Calculated properties

When the (201) face of tetragonal CeB4 [P4/mbm, #127] is calculated with r²SCAN+rVV10, the workfunction is 3.38 eV.
When the (110) face of cubic Sc6Ru7Ga16 [Fm-3m, #225] is calculated with r²SCAN+rVV10, the surface energy per unit area is 1.65 J m-2.